DFT results

Compound, Symmetry, System, experiment, Method, Remark, Result
rock-salt MgSe, Fm-3m, +3% uniaxial strain along [110], -, DFT-r2SCAN, -, "orientationally averaged effective hole mass (harmonic average) 0.392 m₀; elastic strain energy 6.037 meV atom⁻¹; σ (uniaxial, tension positive) 3.162 GPa"
vacancy-ordered double perovskite ZrRb2Cl6, Fm-3m, -, -, TPSS, doubtful, orientationally averaged effective hole mass (harmonic average) 1.696 m₀
rhombohedral GeTe, -, ε_biax = -0.8% in the (0001) plane, "GeTe (R3m): hole mass 0.3 m_e (2e+20 carriers per cm³, density-of-states)", DFT-r2SCAN, -, "orientationally averaged effective hole mass (harmonic average) 0.179 m₀; elastic strain energy 1.098 meV atom⁻¹; average in-plane normal stress (+ tensile, − compressive) -0.768 GPa"
laurite (RuS2), -, -, -, DFT-PBEsol, -, orientationally averaged effective hole mass (harmonic average) 0.898 m₀; Hill shear modulus 132.4 GPa; modulus of elasticity (Hill average) 324.6 GPa; elastic constant C11 448.3 GPa; elastic constant C12 71.72 GPa